LDA predicts that SnO2 (space group P3_121) (remark: doubtful: it includes the strain energy of another functional's geometry) has a formation energy per atom of -1.55 eV atom⁻¹. In the lab, SnO2 (P42/mnm) shows a formation enthalpy of -580.8 kJ/mol (298 K, combustion calorimetry). SevenNet-l3i5 (machine-learned potential) gives BN (space group P-6m2) (remark: doubtful: it includes the strain energy of another functional's geometry) a formation energy per atom of -1.30 eV atom⁻¹. Experimentally, BN (hexagonal, P63/mmc) has a formation enthalpy of -254.4 kJ/mol, or -1.318 eV/atom (298 K).